When a Σ3(112) grain boundary in Mo with O in hole 1 is calculated with PET-MAD (a learned potential), the segregation energy per defect is -2.18 eV, the boundary energy is -2.27 J/m² and the excess volume is 0.492 Å.
When the antimony interstitial at site 3 (4 Ti, 3 Ge and 3 Si neighbours) in an amorphous Ti₀.₅₀(Si,Ge)0.50 contact layer on Si₀.₅Ge₀.₅ (sample 17) is calculated with r2SCAN meta-GGA, the volume added by the dopant is 5.04 Å³, the energy left once the dopant is taken out is 0.00039 eV and the volume change left once the dopant is taken out, in size is 0.19 Å³.
When oxygen adsorbed on a Pb bilayer on Th(111) is calculated with PET-MAD (a learned potential), the O adsorption energy at 1/4 ML is -2.87 eV, the O adsorption energy from 1/4 to 1/2 ML is -2.19 eV, the O adsorption energy from 1/2 to 1 ML is -2.82 eV and the upright O vibration at 1/4 ML is 190 cm⁻¹.
When the In-for-Si substitution at plane 2, site 4 (4-fold coordinated by Si) in a-Mo₀.₃₃Si₀.₆₇-on-Si contact sample 2 is calculated with r²SCAN (VASP, relaxed), the segregation energy from the bulk is -1.28 eV, the shift of the electron barrier is 0.0883 eV and the volume added by the dopant is 11.2 Å³.
When the Σ = 11 (113) boundary in copper with sulfur segregated to the large-volume substitutional site is calculated with PET-MAD (a learned potential), the segregation energy per defect is 0.143 eV, the boundary energy is 0.56 J/m² and the excess volume is 1.60 Å.
We ran PET-MAD (a learned potential) on the (101̄1) ruthenium grain boundary containing an interstitial boron impurity in cavity 1 and found that its segregation energy per defect is -1.12 eV, its boundary energy is -0.961 J/m² and its excess volume is 0.500 Å.
When the As-for-Si substitution at plane 2, site 1 (4-fold coordinated by Si) in a-Ti₀.₃₃Si₀.₆₇-on-Si contact sample 1 is calculated with a tunnelling model on r²SCAN (our DFT code, unrelaxed), the log10 of the contact resistivity in Ω cm² is -9.35.
We ran LDA (SIESTA, on a learned potential's structure, single-ζ) on the (101̄5) ruthenium grain boundary containing an interstitial sulfur impurity in cavity 2 and found that its specific resistance is 0.777 fΩ m².
We ran PET-MAD (a learned potential) on O-covered Ru(0001) under a strain of +3% and found that its O adsorption energy at 1/4 ML is -3.90 eV, its O adsorption energy from 1/4 to 1/2 ML is -3.49 eV, its O adsorption energy from 1/2 to 1 ML is -2.63 eV and its upright O vibration at 1/4 ML is 493 cm⁻¹.
When O₂ interacting with the Pt(111) slab carrying 1/4 ML of chemisorbed oxygen is calculated with PET-MAD (a learned potential), the O2 dissociation barrier is 0.00 eV and the O2 dissociative adsorption energy is -2.83 eV.
We ran PET-MAD (a learned potential) on C hopping along Si³⁺-O-Si³⁺ at a Si(110)/SiO2 interface, model H (across 38: Si-O-Si 162°) and found that its energy change in the hop is 1.35 eV and its migration barrier is 1.35 eV.
When O-covered Ir(111) under a strain of +5% is calculated with HSE06 (VASP), the O adsorption energy at 1/4 ML is -1.38 eV and the change in work function at 1/4 ML is 0.15 eV.